First-principles data

compound; symmetry; system; method; result
orthorhombic Ba2La8Al2BiO3Te; Cmmm; -; r2SCAN+rVV10; "γ (most stable face and termination) 0.41 J/m²; WF of the most easily formed facet in its most stable termination 1.85 eV"
tetragonal SrPdBN; P4/nmm; -; r²SCAN; γ (most stable face and termination) 0.64 J/m²
orthorhombic BaGaThTaN3; Cmcm; -; r²SCAN; γ (most stable face and termination) 0.47 J/m²
monoclinic Pb8Bi9Te9; C2/m; -; r2SCAN+rVV10; "γ (most stable face and termination) 0.21 J/m²; WF of the most easily formed facet in its most stable termination 4.06 eV"
monoclinic K2Sc12Ge3S12; C2/m; -; r²SCAN; γ (most stable face and termination) 0.35 J/m²
tetragonal Ba2Sc4Os2SnGe; P4/nmm; -; r²SCAN; "γ (most stable face and termination) 0.24 J/m²; WF of the most easily formed facet in its most stable termination 1.65 eV"
orthorhombic Ba7Mg2Au10; Immm; -; r²SCAN; γ (most stable face and termination) 0.35 J/m²
tetragonal La2Al2B9; I4/mmm; element: Al; PBEsol; "γ (most stable face and termination) 1.21 J/m²; WF of the most easily formed facet in its most stable termination 3.02 eV; Al fraction of the lowest-energy surface in top view 77 %"
orthorhombic Hf3RhB4; Pmmm; element: Rh; r²SCAN; "γ (most stable face and termination) 2.43 J/m²; WF of the most easily formed facet in its most stable termination 3.53 eV; Rh fraction of the lowest-energy surface in top view 0.00 %"
Ba3Sc2Cu6In2O5; Pmm2; -; r²SCAN; "γ (most stable face and termination) 0.47 J/m²; WF of the most easily formed facet in its most stable termination 1.64 eV"
trigonal CsLa2Te3; P-3m1; -; r²SCAN; γ (most stable face and termination) 0.34 J/m²
tetragonal Nd2Al2B9; I4/mmm; element: Al; r²SCAN; "γ (most stable face and termination) 1.12 J/m²; WF of the most easily formed facet in its most stable termination 4.06 eV; Al fraction of the lowest-energy surface in top view 99 %"
CsSc4GeN3; Cmcm; -; r²SCAN; "γ (most stable face and termination) 0.05 J/m²; WF of the most easily formed facet in its most stable termination 1.17 eV"
Ac3N2; R-3m; -; r2SCAN+rVV10; "γ (most stable face and termination) 0.64 J/m²; WF of the most easily formed facet in its most stable termination 3.52 eV"
Ba2La8Al2Sb2O3; P4/mmm; -; r2SCAN+rVV10; "γ (most stable face and termination) 0.44 J/m²; WF of the most easily formed facet in its most stable termination 1.93 eV"
tetragonal PdSi9; I-4m2; -; r²SCAN; γ (most stable face and termination) 1.44 J/m²